Calculated properties

Formula; Symmetry; Method; Remark; Result; experimental value
orthorhombic NbO6RbSrTi; Pmn21, no. 31; r²SCAN; -; formation enthalpy -3.07 eV/atom; -
diopside-type CaGe2MgO6; -; r²SCAN; -; volume per atom 11.9 A^3/atom; -
rhombohedral Cs2O; R-3m, no. 166; vdW-DF3-opt2; -; "crystallographic density D_x 4.79 g/cm3; formation energy ΔE_cp relative to the most competing phases -146 meV/atom"; Cs2O (hexagonal, R-3m): density 4.65 g/cm³ (298 K)
monoclinic Cl2FSm; C2/c, no. 15; HSE06; 4f levels left out; calculated smallest direct band-gap energy E_g,dir 6.30 eV; -
cubic F6RbTlZn2; Fm-3m, no. 225; HSEsol; -; formation enthalpy -2.46 eV/atom; -
trigonal As2O6Pd; P-31m, no. 162; r²SCANh; -; "calculated smallest direct band-gap energy E_g,dir 3.24 eV; crystallographic density D_x 6.21 g/cm3"; -
Ba2TaIrSe6; P-3m1; r²SCAN; -; volume per atom 26.6 A^3/atom; -
hexagonal BCSc; P63/mmc, no. 194; r²SCAN; -; α_V K_T (r2SCAN, 300 K) 3.86 MPa/K; -